{"formula": "amorphous InGaZnO₄", "case": "O atom (neighbours Ga at 1.89 Å (which has 4 O), Zn at 2.01 Å (4 O), Zn at 2.11 Å (4 O), In at 2.17 Å (5 O); 2.4 Å from the defect) at an O vacancy holding one H (charge +1; as H on metal; the missing O was bonded to 2 In and 1 Zn; nearest metals In at 2.1 Å, In at 2.1 Å, Zn at 2.3 Å, Ga at 2.9 Å and Zn at 3.1 Å)", "xc": "HSE06 ΔSCF on r²SCAN geometries", "remark": "not checked against measurements; a learned potential made the glass; the structure isn't a minimum in HSE06; without the cell's charged background, about 0.2 eV higher per unit of positive charge", "core-level O 1s binding-energy shift (relative to its element's mean in the defect-free film) [eV]": 0.65}